Computed values

LAK on r2SCAN geometries gives an O atom (bonded to 3 In and 1 Zn; 3.37 Å from the defect) at an O vacancy (charge +2; the missing O was bonded to 2 In, 1 Ga and 1 Zn; nearest metals In at 1.9 Å, Ga at 2.0 Å, In at 2.6 Å, In at 2.9 Å and Zn at 3.2 Å) in amorphous In-Ga-Zn oxide (In:Ga:Zn = 3:1:2) (remark: such values missed their lab check; a learned potential made the glass; includes a lasting rearrangement of the glass) a ¹⁷O C_Q of 2.18 MHz.

HSE06 on r2SCAN geometries gives an O atom (bonded to 2 In and 2 Zn; 2.59 Å from the defect) at an O vacancy holding one H (charge +1; as H on metal; the missing O was bonded to 2 In and 2 Zn; nearest metals Zn at 1.9 Å, In at 2.1 Å, In at 2.2 Å, Zn at 2.7 Å and Zn at 3.4 Å) in a-In-Zn-O (cation ratio In:Zn = 1:2) (remark: such values missed their lab check; a learned potential made the glass; includes a lasting rearrangement of the glass) a ¹⁷O C_Q of -2.14 MHz.

r2SCAN with semicore states gives an O atom (bonded to 1 In and 3 Zn at 1.90 to 2.07 Å) in amorphous indium gallium zinc oxide with an atomic ratio of In:Ga:Zn = 1:3:6 (undefected host, quenched structure no. 7) (remark: such values missed their lab check; a learned potential made the glass) a ¹⁷O C_Q of -1.27 MHz.

HSE06 on r2SCAN geometries predicts that an O atom (bonded to 1 In, 1 Ga and 1 Zn; 2.67 Å from the defect) at interstitial H (charge -1; as a hydroxyl; nearest metals Ga at 2.4 Å, In at 2.5 Å, Ga at 2.7 Å, Zn at 2.7 Å and In at 2.7 Å) in amorphous indium gallium zinc oxide with an atomic ratio of In:Ga:Zn = 2:1:1 (remark: such values missed their lab check; a learned potential made the glass; metals trap two of the electrons, and in HSE06 such forms are almost never as stable as charge +1; includes a lasting rearrangement of the glass) has a ¹⁷O C_Q of 5.66 MHz.